Computed values

crystal	symmetry	system	functional	remark	result
zinc blende Si₀.₅Ge₀.₅	-	interstitial germanium, ordered compound, not a random alloy, M_tot(q = +1) = 1 μB, M_tot(q = 0) = 0 μB, q = +1 in a local, not global, energy minimum	DFT-r2SCAN	one charge is never the lowest (negative U); the same atoms are lower as another defect; one vibration describes it poorly; one charge would lose its carrier to a band; such barriers missed their lab check, and real ones can be far lower	ΔEb for hole capture, q = 0 (classical, from potential energy curves along the configuration coordinate) 0.11 eV
Si (elemental silicon)	-	indium at a substitutional site, total magnetic moment 1 μB for q = 0 and 0 μB for q = -1	DFT-HSE06	the carrier changes its orbital on the way; depends on the cell's size; from an extrapolated curve; such barriers missed their lab check, and real ones can be far lower	ΔEb for hole capture, q = -1 (classical, from potential energy curves along the configuration coordinate) 0.08 eV
beta-trisilicon tetranitride	-	phosphorus at the nitrogen position, N site surrounded by 3 Si atoms averaging 1.74 Å away, m_tot(q = -1) = 1 μB, m_tot(q = -2) = 0 μB, q = -2 not in its ground-state configuration	DFT-HSE06	one charge is never the lowest (negative U); such barriers missed their lab check, and real ones can be far lower	classical barrier for electron capture at charge state -1 (configuration-coordinate diagram) 0.17 eV; Marcus barrier for electron capture in charge state -1 0.15 eV; nonradiative hole capture barrier in the Marcus approximation, charge state -2 before capture 1.80 eV
m-hafnium dioxide	-	sodium at the hafnium position, total magnetic moment 1 μB for q = -2 and 0 μB for q = -3	DFT-HSE06	one charge is never the lowest (negative U); such barriers missed their lab check, and real ones can be far lower	classical barrier for electron capture at charge state -2 (configuration-coordinate diagram) 0.95 eV
monoclinic InGaZnO₄ (indium gallium zinc oxide)	P2/m	nitrogen at the oxygen position, cation-ordered cell, O site with 2 Ga + 2 Zn neighbours and average bond length 1.99 Å, M = 2 μB at charge +3, M = 1 μB at charge +2	DFT-HSE06	one charge is never the lowest (negative U); the spin is unsure; an unsure charge correction; from an extrapolated curve; such barriers missed their lab check, and real ones can be far lower	classical barrier for electron capture at charge state +3 (configuration-coordinate diagram) 0.02 eV
beta-gallia	-	arsenic at the oxygen position, O site surrounded by 4 Ga atoms averaging 2.01 Å away, m_tot(q = +3) = 0 μB, m_tot(q = +2) = 1 μB, q = +2 not in its ground-state configuration	HISS	it has rearranged away from the named sites; one charge is never the lowest (negative U); the carrier changes its orbital on the way; from an extrapolated curve; such barriers missed their lab check, and real ones can be far lower	classical barrier for electron capture at charge state +3 (configuration-coordinate diagram) 0.10 eV; Marcus barrier for electron capture in charge state +3 0.10 eV
GaN (gallium(III) nitride)	-	gold at the gallium position, total magnetic moment 2 μB for q = 0 and 1 μB for q = -1	DFT-r2SCAN	from an extrapolated curve; such barriers missed their lab check, and real ones can be far lower	classical barrier for electron capture at charge state 0 (configuration-coordinate diagram) 0.46 eV; ΔEb for hole capture, q = -1 (classical, from potential energy curves along the configuration coordinate) 0.40 eV
α-Al2O3	R-3c	Os on Al's site, net spin 1 μB at charge -4 and 2 μB at charge -5, in a metastable form at charge -4	DD-r2SCAN	one charge is never the lowest (negative U); the same atoms are lower as another defect; an unsure charge correction; such barriers missed their lab check, and real ones can be far lower	classical barrier for electron capture at charge state -4 (configuration-coordinate diagram) 0.02 eV; Marcus barrier for electron capture in charge state -4 0.05 eV
monoclinic ZrO2	P21/c	interstitial F, net spin 2 μB at charge +1 and 1 μB at charge 0, in a metastable form at charge 0	DD-r2SCAN	the same atoms are lower as another defect; from an extrapolated curve; such barriers missed their lab check, and real ones can be far lower	classical barrier for electron capture at charge state +1 (configuration-coordinate diagram) 1.86 eV; Marcus barrier for electron capture in charge state +1 2.00 eV
4H-carborundum	-	titanium at an interstitial site, total magnetic moment 1 μB for q = +3 and 2 μB for q = +2	DFT-HSE06	the carrier changes its orbital on the way; from an extrapolated curve; such barriers missed their lab check, and real ones can be far lower	classical barrier for electron capture at charge state +3 (configuration-coordinate diagram) 2.47 eV; ΔEb for hole capture, q = +2 (classical, from potential energy curves along the configuration coordinate) 0.09 eV
low quartz (silicon dioxide)	-	aluminum at the silicon position, total magnetic moment 1 μB for q = 0 and 0 μB for q = -1	DFT-r2SCAN	from an extrapolated curve; such barriers missed their lab check, and real ones can be far lower	ΔEb for hole capture, q = -1 (classical, from potential energy curves along the configuration coordinate) 0.05 eV; nonradiative hole capture barrier in the Marcus approximation, charge state -1 before capture 0.03 eV